[DFT (LDA)] RbLiSe (P4/nmm), (100) surface, 16.0 Å film (remark: doubtful: it includes the strain energy of another functional's geometry): surface energy σ = 0.45 J m⁻²
[DFT (LDA)] VRuNiGa (100) surface (I-4m2), slab thickness = 5.7 Å (remark: doubtful: it includes the strain energy of another functional's geometry): surface energy σ = 2.78 J m⁻²
[EAM (force field)] Pt2Au (0001) surface (P-3m1), slab thickness = 20.9 Å: surface energy σ = 1.64 J m⁻²
[r2SCAN+rVV10] Mn2Fe3Pt2Ni3 (110) surface (P4mm), slab thickness = 3.7 Å (remark: not the ground state; doubtful: it includes the strain energy of another functional's geometry): surface energy σ = 2.27 J m⁻²
[DFT-PBEsol] Hf4O (110) surface (Fdd2), slab thickness = 14.9 Å: surface energy σ = 2.30 J m⁻²
[DFT-PBEsol] Ta4Ir (100) surface (I4/m), slab thickness = 10.7 Å: surface energy σ = 3.00 J m⁻²
[r2SCAN+SOC] YCuP (110) surface (I41md), slab thickness = 4.1 Å: surface energy σ = 1.42 J m⁻²
[r2SCAN+SOC] SrIr2As2 (I4/mmm), (100) surface, 4.0 Å film (remark: doubtful: it includes the strain energy of another functional's geometry): surface energy σ = 0.94 J m⁻²
[mBEEF] LaSnSe (I4/mmm), (100) surface, 8.4 Å film (remark: doubtful: it includes the strain energy of another functional's geometry): surface energy σ = 0.73 J m⁻²
[DFT-HSE06] Ta5W4Zn (P4/mmm), (101) surface, 12.7 Å film (remark: doubtful: it includes the strain energy of another functional's geometry): surface energy σ = 3.43 J m⁻²
[GAM] Y6P5As (010) surface (C2/m), slab thickness = 6.0 Å (remark: doubtful: it includes the strain energy of another functional's geometry): surface energy σ = 1.50 J m⁻²
[PET-OMAD-S (machine-learned potential)] Al2WO6 (P-31m), (11-20) surface, 9.5 Å film: surface energy σ = 1.41 J m⁻²
[r2SCAN+SOC] YRhGe (110) surface (Pnma), slab thickness = 3.6 Å (remark: doubtful: it includes the strain energy of another functional's geometry): surface energy σ = 1.58 J m⁻²
[DFT-PBEsol] WPd3Cu2 (110) surface (P4/mmm), slab thickness = 5.9 Å: surface energy σ = 2.23 J m⁻²
[DFT-HSE06] AcOBr (actinium oxybromide) (P4/nmm), (100) surface plane, slab thickness = 6.4 Å: surface energy σ = 0.70 J m⁻²
[PET-OMat-S (machine-learned potential)] Y2RhAl4Ge2 (I4/mmm), (101) surface, 8.1 Å film: surface energy σ = 1.26 J m⁻²
[DFT-r2SCAN] SrRuAgP (100) surface (P4/nmm), slab thickness = 6.0 Å: surface energy σ = 1.19 J m⁻²
[MACE-MPA-0 (machine-learned potential)] LiBeAs (11-20) surface (P63mc), slab thickness = 5.8 Å: surface energy σ = 0.72 J m⁻²
[DFT-HSE06] Ta3WMo2 (P4/mmm), (101) surface, 6.1 Å film (remark: doubtful: it includes the strain energy of another functional's geometry): surface energy σ = 3.44 J m⁻²
[PET-OMat-S+D3(BJ) (machine-learned potential)] YHfCoAs2 (11-20) surface (P63mc), slab thickness = 8.0 Å: surface energy σ = 2.00 J m⁻²
[DFT-r2SCAN] Ti2Pd2In (P4/mbm), (100) surface, 7.4 Å film: surface energy σ = 1.83 J m⁻²
[DFT-r2SCAN] BaRh2In (11-20) surface (R-3m), slab thickness = 9.2 Å: surface energy σ = 0.99 J m⁻²
[DFT (LDA)] WAg (100) surface (Cmme), slab thickness = 6.3 Å (remark: doubtful: it includes the strain energy of another functional's geometry): surface energy σ = 2.30 J m⁻²
[HISS+SOC] KZrTe2 (11-20) surface (R3m), slab thickness = 6.1 Å (remark: doubtful: it includes the strain energy of another functional's geometry): surface energy σ = 0.25 J m⁻²